DFT results

Within r²SCAN, GaAl2B2Sb5 (R3m, rhombohedral) (-0.5% [0001] uniaxial strain) is found to have an E_strain of 0.264 meV per atom and a uniaxial stress (tension positive) of -0.691 GPa.
Within PET-OMat-S (machine-learned potential), Mn3Pt (Pm-3m) (+1% biaxial strain in the (110) plane) is found to have an E_strain of 3.354 meV per atom and a mean in-plane stress σ_∥ (positive = tensile) of 4.015 GPa.
Within SevenNet-l3i5+D3(BJ) (machine-learned potential), HfS2 (R-3m) (-0.5% uniaxial strain along [0001]) is found to have an E_strain of 0.094 meV per atom and a uniaxial stress (tension positive) of -0.265 GPa.
Ga2SbS4 (I4/m, tetragonal) (ε_biax = +1.6% in the (001) plane) was studied in PBEsol, where its E_strain equals 1.858 meV per atom and its mean in-plane stress σ_∥ (positive = tensile) equals 0.686 GPa.